At the RPBE//r²SCAN+rVV10 level, the reaction Zn(C2H5)* + F* → Zn vacancy + ZnF(C2H5)(g) at a top Zn atom (originally bonded to 5 F) on ZnF2(110) slab (1.65 nm^2 surface supercell) (remark: not checked against measurements; a state may be metastable) shows an etch product desorption energy of 0.08 eV.
At the RPBE//r²SCAN+rVV10 level, the reaction GaI* + 2 F* → Ga vacancy + GaF2I(g) at a top Ga atom (originally bonded to 5 F) on (01-12) GaF3 at the fivefold site (2.01 nm^2 surface supercell) (remark: not checked against measurements; a state may be metastable) shows an etch product desorption energy of 1.71 eV.
At the r²SCAN+rVV10 level, the reaction Hf(OCH3)3* + F* → Hf vacancy + HfF(OCH3)3(g) at a top Hf atom (originally bonded to 5 F and 1 O) on a-HfO2 with 6.7 F/nm² (1.19 nm^2 surface supercell) (remark: not checked against measurements; one patch of a glass that a learned potential made; the surface is metastable, as it has a lower form) shows an etch product desorption energy of 5.21 eV.
According to RPBE//r²SCAN+rVV10, the reaction ZrCl3* + F* → Zr vacancy + ZrFCl3(g) at a top Zr atom (originally bonded to 6 F) on β-ZrF4(100) (1.54 nm² cell) (remark: not checked against measurements; a state may be metastable) has an etch product desorption energy of -0.41 eV.
According to rev-vdW-DF2//r²SCAN+rVV10, the reaction Al(NMe2)* + 2 F* → Al vacancy + AlF2(NMe2)(g) at a top Al atom (originally bonded to 5 F) on (11-20)-oriented α-AlF3 (1.39 nm^2 surface supercell) (remark: not checked against measurements) has an etch product desorption energy of 3.75 eV.
At the HSE06-D3(BJ)//r²SCAN+rVV10 level, the reaction Zn(NMe3)2* + 2 F* → Zn vacancy + ZnF2(NMe3)2(g) at a top Zn atom (originally bonded to 4 F and 1 O) on fluorine-passivated wurtzite ZnO(10-10) with 11.9 fluorine atoms per nm² (1.34 nm^2 surface supercell) (remark: not checked against measurements; a state may be metastable; the surface is metastable, as it has a lower form) shows an etch product desorption energy of 2.75 eV.
At the HSE06-D3(BJ)//r²SCAN+rVV10 level, the reaction HfCl2* + 2 F* → Hf vacancy + HfF2Cl2(g) at a top Hf atom (originally bonded to 6 F) on glassy HfF4 (1.39 nm^2 surface supercell) (remark: not checked against measurements; one site of one small amorphous model) shows an etch product desorption energy of 2.73 eV.
At the r²SCAN+rVV10 level, the reaction Ga(OiPr)3* → Ga vacancy + Ga(OiPr)3(g) at a top Ga atom (originally bonded to 3 F and 2 O) on fluorinated β-Ga2O3(010) with 11.6 F/nm² (1.37 nm^2 surface supercell) (remark: not checked against measurements; a state may be metastable; the surface is metastable, as it has a lower form) shows an etch product desorption energy of 5.67 eV.